- a-SiO2 (4.1 OH/nm²), band of the rock of CH2 bonded to C and N (mixed with the rock of CH3 bonded to C; the lower in wavenumber of 2 such; 2 modes per cell) at the reacting site before the step O-H* + (O)2Hf(NEtMe)2* → (O)3Hf(NEtMe)* + HNEtMe (earlier: Hf(NEtMe)4 binds at O-H and loses NEtMe as HNEtMe, then the grafted group loses NEtMe as HNEtMe to another O-H), slab model with a cell area of 1.5 nm²: rev-vdW-DF2 (remark: such values missed their lab check in r2SCAN+rVV10; one small patch, and a learned potential made the glass) harmonic wavenumber (intensity-weighted mean) 782 cm-1